Computed values

HSE06 ΔSCF on r2SCAN+rVV10 geometries predicts that a surface Al atom (bonded to 3 N and F; 1.8 Å below the adsorbate-free surface's top heavy atom) beside intact adsorbed TiCl4 on AlN(0001), with three F for every four top Al atoms (coverage 1.00 per nm²) (remark: its lab check passed, but had no case like this; the slab has an unscreened polarization field; the slab's own field lowers the top's lines by roughly 0.55 eV against the substrate's; a bond of the surface opens) has a core-level Al 2p3/2 binding-energy shift (relative to the substrate's own line) of 0.91 eV.